Within r²SCAN+rVV10, the ligand transfer F* + SiBr4 → Br* + SiFBr3, which hands Br to a top Al atom (originally bonded to 3 O and 3 F) on fluorinated (0001)-oriented alpha-phase Al$_2$O$_3$, fluorine areal density 15.3×10¹⁴ cm⁻² (periodic surface cell, 1.37 nm² in area) (remark: not checked against measurements; a surface atom is also pulled from its site) is found to have an energy of the adsorbed product state with respect to the separated reactants of 1.92 eV.

Within RPBE//rev-vdW-DF2, AlHF* → AlH* + F* on the Al-terminated Ni$_2$Al$_3$(10$\bar{1}$1) surface (remark: this method puts whole depositions too far uphill) is found to have a surface reaction energy ΔE, each adsorbate in its own cell of -0.12 eV.

the reaction MoH2(cyclo[CCHCHCHCH])(Cp)* → MoH2(Cp)* + cyclo[CCHCHCHCH]* on Mo/N-terminated β-Mo2N(001) was studied in rev-vdW-DF2 (remark: this method puts whole depositions too far uphill; an adsorbate's ring lies on the surface, and has nearly left its metal), where its surface reaction energy ΔE, each adsorbate in its own cell equals -0.32 eV.

Within r²SCAN+rVV10//rev-vdW-DF2, *C$_2$H$_5$ → *C$_2$H$_4$ + *H on the Al/Ru-terminated RuAl(110) facet (remark: not checked against measurements; the slab's lower magnetic state isn't used) is found to have a surface reaction energy ΔE, each adsorbate in its own cell of -0.48 eV.

Within RPBE//rev-vdW-DF2, the splitting of an adsorbed CCHCHC molecule into 2 CHC adspecies on Ir(100) (remark: not checked against measurements) is found to have a surface reaction energy ΔE, each adsorbate in its own cell of -0.27 eV.

the reaction Ti(CH3)(Cp)* → Ti(CH3)* + (Cp)* on Si/Ti-terminated Ti5Si3(0001) was studied in RPBE//rev-vdW-DF2 (remark: this method puts whole depositions too far uphill; the program warned about an electronic state), where its surface reaction energy ΔE, each adsorbate in its own cell equals 0.15 eV.

the step SiBrCH$_3$* → CH$_3$* + SiBr* on the tetragonal polymorph of MoSi$_2$, (110) facet, Mo/Si-terminated was studied in optB88-vdW//rev-vdW-DF2 (remark: not checked against measurements), where its surface reaction energy ΔE, each adsorbate in its own cell equals 0.32 eV.

Within r²SCAN+rVV10//rev-vdW-DF2, the reaction Cu(Cp)* → Cu* + (Cp)* on Al/Cu-terminated θ-CuAl2(101) (remark: this method puts whole depositions too far uphill) is found to have a surface reaction energy ΔE, each adsorbate in its own cell of 0.15 eV.